Simulation summary

Mg2CdZn2O5 in Imm2, No. 44; r2SCAN meta-GGA; E_f -2.00 eV atom⁻¹
cotunnite-type tin dichloride in Pnma, No. 62; r2SCAN+rVV10; CBM effective mass 0.79 m_e
In2PAs in Pm, Pm order with 56% unlike pairs; DFT (PBEsol); density 5.235 g/cm³; mean nearest-neighbor separation 2.565 Å; length of lattice vector a 7.311 Å; unit-cell parameter b 4.225 Å; unit-cell edge length c 10.34 Å; β (conventional cell) 90.06 degrees
VNbO4 in Cmmm, No. 65, -3.6% axial strain in the [100] direction; SevenNet-0 (machine-learned potential); volume per atom 11.4 Å³ per atom
Al2B2N3Sb in P3m1, No. 156, pressure: 20 GPa; PET-OMAD-S (machine-learned potential); volume per atom 10.1 Å³ per atom
In4Al4P4Sb3As in R3m, No. 160, (0001) in-plane biaxial strain of -0.5%; HSE06@PBE; calculated band gap 0.81 eV
LuGaAl2O6 in R3, -1.2% biaxial strain in the (10-10) plane; PBE+D3; calculated band gap 3.77 eV
Ru2Ir2Co in R3m, No. 160; PET-OMat-S (machine-learned potential) (remark: without LO-TO splitting); highest phonon wavenumber at q = 0 (without LO–TO splitting) 246 cm-1
Ca3Hf3Cd2C2 in P-4m2, No. 115, (001) in-plane biaxial strain of -3%; r2SCAN meta-GGA; out-of-plane strain normal to (001) 2.692 %
La3TiAl2O9 in Cmmm, No. 65; SevenNet-0 (machine-learned potential); lowest Γ-point phonon frequency excluding acoustic modes (imaginary reported as negative) -59.98 cm-1
Sr5Mn2CrO10 in I4/mmm; PBE+U; volume per atom 13.9 Å³ per atom
AgAuClBr in P3m1, No. 156; DFT (PBEsol); E_f -0.13 eV atom⁻¹
cinnabar-type cadmium(II) telluride in P3221, No. 154; r2SCAN meta-GGA; bulk modulus B_0 45 GPa [measured: CdTe (zincblende, F-43m): bulk modulus = 44.5 GPa]
anti-CdCl2-type dicesium oxide, (0001) in-plane biaxial strain of -2.25%; r2SCAN meta-GGA; direction-averaged hole mass m_h (harmonic mean) 2.341 m_e
Fe2AgCo in Cmmm, No. 65; DFT (PBEsol); magnetic moment per atom 1.75 Bohr magnetons per atom
half-Heusler TiNiSi; DFT (PBEsol); direction-averaged hole mass m_h (harmonic mean) 1.138 m_e; shear modulus (VRH average) 100.9 GPa; E_Hill 253.3 GPa; single-crystal elastic constant C11 291.6 GPa; single-crystal elastic constant C12 113.1 GPa